Computed values

PBEsol gives ordered In0.75Ga0.25As0.25Sb0.75 (R3m, No. 160) a volume of 31.5 Å³/atom.
PBEsol predicts that Zr4RuAlC2 (P-6m2, No. 187) has a lowest optical phonon at the zone centre (negative if imaginary) of 61.57 cm⁻¹.
r2SCAN predicts that the (10-10) surface of BaPdGe2 (R-3m) (12.4 Å film) has a surface energy of 0.83 J/m2.
HSE06 predicts that silicon on the indium site (Si_In) (site 1 of 2) in InSb-IV (Cmcm, No. 63) (1 out of 12) has a density of states within about 0.4 eV of the Fermi level of 0.357 states/eV per atom.
r2SCAN+SOC predicts that a (11-20)-oriented Y2PTe surface (P63/mmc, No. 194) (4.1 Å thin film) has a work function of 3.47 eV.
PET-MAD-S 1.6 (machine-learned potential) predicts that indium on the magnesium site (In_Mg) in CaMgLaAg (P4mm, No. 99) (1 out of 8) has a substitution energy of -1.12 eV.
revTPSS predicts that antimony on the titanium site (Sb_Ti) in L12 TiPd3 (Pm-3m, No. 221) (1 out of 8) (remark: doubtful: the average over energy may be far from the value at the Fermi level itself, and can even change the other way) has a density of states within about 0.4 eV of the Fermi level of 0.523 states/eV per atom.
r2SCAN gives nickel on the zinc site (Ni_Zn) (site 1 of 3) in ordered Mg0.375Cd0.125Zn0.5O (C2, No. 5) (1 out of 8) a net spin moment of the cell of 2 μB and a largest spin moment on one atom of 1.645 μB.